{"formula": "stannite-type Ag2ZnSnS4", "xc": "r2SCAN+rVV10", "energy of the next band above the CBM at the same k-point, relative to the CBM [eV]": 2.20, "smallest separation ΔE_min to the next band for near-edge hole states [eV]": 0.00, "lowest hole effective mass in any crystal direction [m_0]": 0.79, "maximum eigenvalue of the hole effective-mass tensor [m_0]": 0.90, "splitting between the spin-up and spin-down valence band maxima [eV]": 0.00, "vertical energy spacing from the valence band edge to the next band below [eV]": 0.00}